First-principles data

Calculations on NbRu₂Al (space group Fm-3m) (+0.5% axial strain in the [111] direction) with r2SCAN+rVV10 yield a calculated electronic band gap of 0.00 eV.

Calculations on YScInAl (space group P4mm) with r2SCAN meta-GGA yield a calculated electronic band gap of 0.00 eV.

With GAM, we obtain for ordered Cd₀.₂₅Hg₀.₅Zn₀.₂₅Te (space group P-4m2) (+1% (110) biaxial strain) a calculated electronic band gap of 0.00 eV.

With DD-r2SCANH, we obtain for SiC₂N₄ (space group Pn-3m) (remark: doubtful: the step to a band edge, which was taken from another method's bands, may not hold here) a calculated electronic band gap of 7.49 eV.